## Mo in Im-3m, No. 229, substitutional Mn-Mn pair on Mo sites, supercell with 108 lattice sites
r2SCAN results
Mn–Mn interatomic distance (most energetically favourable geometry identified): 2.78 angstrom